Within GGA-PBEsol, ScIn3Al2N6 in Cm is found to have a lattice parameter along the a axis of 12.39 Å, a unit-cell parameter b of 3.368 Å, a unit-cell edge length c of 8.015 Å, a mass density of 5.404 g cm⁻³, a mean nearest-neighbour distance of 1.984 Å and a β angle of the conventional unit cell of 104.3 degrees.
W substituting for Hf in HfZr2N3 in P-6m2 (16.7% W) was studied in GGA-PBEsol, where its lattice parameter along the a axis equals 3.132 Å, its unit-cell edge length c equals 16.29 Å, its ⟨d_NN⟩ (dopant site, 6-fold coordination) equals 2.207 Å and its ΔV_atom/V_atom equals -0.968 %.